HSE06 on r2SCAN geometries predicts that an O atom (bonded to 1 In and 3 Zn; 3.88 Å from the defect) at an O vacancy holding two H (charge +2; as one H on metal and a hydroxyl; the missing O was bonded to 1 Ga and 2 Zn; nearest metals Ga at 2.1 Å, Zn at 2.2 Å, Zn at 2.5 Å, Zn at 3.3 Å and Ga at 3.9 Å) in InGaZnO₄ in a low-density amorphous state at 5.53 g/cm³ (remark: such values missed their lab check; a learned potential made the glass) has an oxygen-17 quadrupolar coupling C_Q of 1.91 MHz.